DFT results

## Ca3 Pb1 Se4 in I4/mmm, no. 139
r2SCAN+rVV10 results
volume: 27 Å³/atom

## ordered Cs₀.₅K₀.₅Al₃O₂N₂ (001) in P4̄2₁m, no. 113
r2SCAN+rVV10 results
surface energy: 0.1 J/m2